DFT results

## Sn4S7Se (P3m1), neutral S vacancy (site 2 of 7), 36-atom cell
rev-vdW-DF2 results
calculated max. energy gap near E_F: 0.493 eV
calculated E_LUMO − E_HOMO: 0.493 eV

## rock-salt LiBr (Fm-3m)
PBEsol results
a: 5.410 angstrom
crystal density: 3.643 g cm⁻³
average distance from each atom to its closest neighbor: 2.705 angstrom
average distance between Br and its 6 nearest neighbours: 2.705 angstrom
measured: a = 5.5 Å (rock-salt, powder X-ray diffraction), density 3.46 g/cm³ (rock-salt)

## cubic CaSn3S4 (Pm-3m)
PBEsol results
K_0: 62 GPa

## monoclinic NbWSe4 (C2/m)
r2SCAN results
remark: doubtful: it includes the strain energy of another functional's geometry
enthalpy of formation: -0.75 eV atom⁻¹